Calculated properties

| Crystal | Space group | System | Method | Remark | Electron affinity χ [eV] | measured |
|---|---|---|---|---|---|---|
| GeCrTe3 | R-3 | sheet, 2 layers | r2SCAN meta-GGA | - | 4.56 | - |
| As₃Ga₂In₂P | Cm | (010) surface, d_slab = 6.2 Å | DFT (PBEsol) | - | 4.75 | - |
| ordered W₀.₂₅Mo₀.₇₅S₂ | Cm | atomically thin sheet, layer count 2 | HSE06@PBE | - | 3.83 | - |
| C₂HfSi | P3m1 | (112̄0) surface, d_slab = 10.0 Å | DFT-LDA | - | 2.74 | - |
| Ga₂LiNaTe₄ | I4̄ | (100) surface, d_slab = 16.9 Å | DFT (PBEsol) | - | 3.87 | - |
| hydrophilite (calcium chloride) | - | (010) surface, d_slab = 9.7 Å | HSE06@PBE | - | 2.04 | - |
| H2NiO2 | P-3m1 | sheet, 3 layers | LDA+U | - | 1.35 | - |
| CaMg₂Sb₂ | P3̄m1 | (101̄1) surface, d_slab = 14.2 Å | DFT (PBEsol) | - | 4.07 | - |
| AlAuS₃ | Cc | (010) surface, d_slab = 5.6 Å | DFT (PBE) | - | 5.06 | - |
| HfS₈Sn₂Zr | Pm | atomically thin sheet, 1 layer thick | r2SCAN+D3(BJ)-ATM | - | 5.26 | - |
| beta-silicon carbide | - | (110) surface, H-passivated thin film, t = 9.2 Å | PBE0@PBE | - | 2.45 | - |
| ordered Mg₀.₅Zn₀.₅O | P3m1 | (112̄0) surface, d_slab = 4.9 Å | WC | - | 3.11 | - |
| ordered KCl₀.₈Br₀.₂ | R3̄m | (112̄0) surface, d_slab = 4.6 Å | DFT (PBE) | - | 1.57 | - |
| cadmoselite (cadmium selenide) | - | (101̄0) surface, d_slab = 3.8 Å | DFT-LDA | - | 4.09 | CdSe (wurtzite, P63mc): electron affinity 4.95 eV (300 K) |
| CdAs | Pbca | (001) surface, 8.0 Å film | DFT-LDA | - | 4.02 | - |
| AlGa₂NP₂ | - | thin (010)-oriented layer, slab thickness of about 7 Å, indexed in the ordered cell, P atoms nearest the surface replaced with Sb | SCAN | - | 3.62 | - |
| ordered GaSe₀.₅S₀.₅ | P3̄m1 | atomically thin sheet, layer count 3 | PBE+D3 | doubtful | 4.28 | - |
| LiGaS₂ (lithium thiogallate) | Pna2₁ | (100) surface, d_slab = 9.8 Å | DFT (PBEsol) | - | 3.60 | - |
| ZrSn3S8 | C2/m | sheet, 1 layer | PBE0@PBE | - | 5.12 | - |
| As2Se3 | - | sheet | DFT-LDA | - | 4.84 | - |
| CdCl₂ (cadmium chloride) | - | point defect In_Cd in a sheet, doped with 25% indium | r2SCAN meta-GGA | doubtful | 5.06 | - |
| ordered Sc₀.₅Ga₀.₅N | R3̄m | (101̄0) surface, d_slab = 5.4 Å | optB88-vdW | - | 2.93 | - |
| anatase hafnium oxide | I4₁/amd | (001) surface, d_slab = 5.2 Å | DFT (PBEsol) | - | 2.08 | HfO2 (phase not stated): electron affinity 2.7 eV |
| YNbO₄ (yttrium niobate) | P2₁ | (100) surface, d_slab = 5.1 Å | DFT (PBE) | - | 3.77 | - |